Calculated properties

Ru in #194, S adatom on the (0001) surface, close-packed A step with fourfold microfacet, stepped (01-19) without reconstruction (A and B steps alternate, average terrace width 10.5 Å), S* in a terrace-center hcp hollow, 3-fold coordinated by terrace Ru, 8.1 Å of step per S* / DFT-PBEsol (remark: converged only to about 0.04 eV) / work function minus that of the bare surface: 0.01 eV
Mo in #229, gallium impurity atom on the (110) facet, stepped (5 4 -1) surface without reconstruction, 11.5 Å terraces, steps parallel to [1-11], one first-layer Mo at the bottom of the step replaced by Ga every 8.1 Å along the step / DFT-PBEsol (remark: converged only to about 0.04 eV) / work function minus that of the bare surface: -0.02 eV
Rh in #225, ruthenium impurity atom on the (111) facet, unreconstructed stepped (332) surface, 12.3 Å wide terraces, close-packed B steps with triangular microfacets, decorated with one Ru adatom every 8.0 Å along the edge / DFT-PBEsol (remark: converged only to about 0.04 eV) / work function minus that of the bare surface: -0.01 eV